{"formula": "amorphous InGaZnO4", "case": "O atom (bonded to 1 In, 1 Ga and 1 Zn; 3.72 Å from the defect) at an O vacancy (charge 0; the missing O was bonded to 1 In, 1 Ga and 1 Zn; nearest metals Zn at 1.6 Å, Ga at 1.9 Å, In at 1.9 Å, Ga at 2.6 Å and Ga at 3.0 Å)", "xc": "r²SCAN", "remark": "not checked against measurements; a learned potential made the glass; with the core hole its sign may differ", "initial-state oxygen 1s core-electron binding energy minus its mean value in the film without defects [eV]": -0.60, "initial-state O 1s core-level binding energy shift relative to the same atom in the defect-free structure [eV]": -0.09}